First-principles data

Within r2SCAN+rVV10 with HSE06 band edges, P3121 GaPO4(10-10) on C2/c Ta2O5(100) is found to have a valence-band edge of the film above that of the substrate of -1.52 eV and a conduction-band edge of the film above that of the substrate of 0.509 eV.
Within r2SCAN+rVV10 with HSE06 band edges, the I4̄2d MgSiAs₂(101)/F4̄3m AlAs(110) heterointerface is found to have a valence-band edge of the film above that of the substrate of 0.509 eV and a conduction-band edge of the film above that of the substrate of 0.286 eV.
Within r2SCAN+rVV10 with HSE06 band edges, the Fddd SrN₆(011)/Pn3̄m Cu₂O(110) heterointerface is found to have a valence-band edge of the film above that of the substrate of -1.86 eV and a conduction-band edge of the film above that of the substrate of 1.10 eV.
the Fddd Sc₂Se₃(001)/Pnma Ca₃AsN(100) heterointerface was studied in r2SCAN+rVV10 with HSE06 band edges, where its valence-band edge of the film above that of the substrate equals -0.934 eV and its conduction-band edge of the film above that of the substrate equals -1.32 eV.
Within r2SCAN+rVV10 with HSE06 band edges, the P6₃/mmc LiO(0001)/P4₂/mnm TiO₂(101) heterointerface is found to have a valence-band edge of the film above that of the substrate of 1.86 eV and a conduction-band edge of the film above that of the substrate of 2.85 eV.
the R3̄m KLuS₂(101̄4)/R3m GeTe(112̄0) heterointerface was studied in r2SCAN+rVV10 with HSE06 band edges, where its valence-band edge of the film above that of the substrate equals -1.38 eV and its conduction-band edge of the film above that of the substrate equals 1.20 eV.
Pnma MoO3(100) on R-3m CaGa2As2(10-14) was studied in r2SCAN+rVV10 with HSE06 band edges, where its valence-band edge of the film above that of the substrate equals -3.72 eV and its conduction-band edge of the film above that of the substrate equals -0.917 eV.
the I4/mmm PbF₄(001)/P6₃/mmc Zr₂N₂S(0001) heterointerface was studied in r2SCAN+rVV10 with HSE06 band edges, where its valence-band edge of the film above that of the substrate equals -3.24 eV and its conduction-band edge of the film above that of the substrate equals -0.919 eV.
Within r2SCAN+rVV10 with HSE06 band edges, the Cmcm Sr₂Ta₂O₇(010)/P4̄m2 AlInAs₂(001) [zincblende (100)] heterointerface, fit 2 is found to have a valence-band edge of the film above that of the substrate of -3.16 eV and a conduction-band edge of the film above that of the substrate of -0.197 eV.
Within r2SCAN+rVV10 with HSE06 band edges, Pnnm RuP2(101) on R-3m LiCoO2(10-14) is found to have a valence-band edge of the film above that of the substrate of 1.73 eV and a conduction-band edge of the film above that of the substrate of -1.48 eV.
Within r2SCAN+rVV10 with HSE06 band edges, the I4̄2d CuGaSe₂(101)/P3₁21 BaZnO₂(101̄2) heterointerface, fit 2 is found to have a valence-band edge of the film above that of the substrate of 1.71 eV and a conduction-band edge of the film above that of the substrate of -0.907 eV.
the P3̄m1 CaMg₂As₂(0001)/Pnma BiCuS₂(001) heterointerface was studied in r2SCAN+rVV10 with HSE06 band edges, where its valence-band edge of the film above that of the substrate equals 1.17 eV and its conduction-band edge of the film above that of the substrate equals 1.81 eV.
Within r2SCAN+rVV10 with HSE06 band edges, the P4̄m2 Si₃Ge(112) [diamond structure (110)]/Amm2 BaTiO₃(010) heterointerface is found to have a valence-band edge of the film above that of the substrate of 3.16 eV and a conduction-band edge of the film above that of the substrate of 0.472 eV.
Within r2SCAN+rVV10 with HSE06 band edges, the P1̄ Ca₂V₂O₇(001)/P4̄m2 Ga₂AsP(100) [zincblende (110)] heterointerface is found to have a valence-band edge of the film above that of the substrate of -3.71 eV and a conduction-band edge of the film above that of the substrate of -0.965 eV.
the P2₁3 RuGe(110)/Fd3̄m Si(110) heterointerface was studied in r2SCAN+rVV10 with HSE06 band edges, where its valence-band edge of the film above that of the substrate equals 0.354 eV and its conduction-band edge of the film above that of the substrate equals -0.212 eV.
Within r2SCAN+rVV10 with HSE06 band edges, the P4̄m2 Si₃Ge(112) [diamond structure (110)]/Fd3̄m Si(110) heterointerface is found to have a valence-band edge of the film above that of the substrate of 0.282 eV and a conduction-band edge of the film above that of the substrate of -0.00888 eV. Experimentally, the interface of Si with Si0.75Ge0.25 has a conduction band offset of 20 meV (Si0.75Ge0.25's edge is the higher, film, SiGe compressively strained on unstrained Si, type II, heavily doped, uncertainty at least 60 meV, X-ray photoelectron spectroscopy). Experimentally, the interface of Si0.75Ge0.25 with Si has a valence band offset of 0.13 eV (Si0.75Ge0.25's edge is the higher).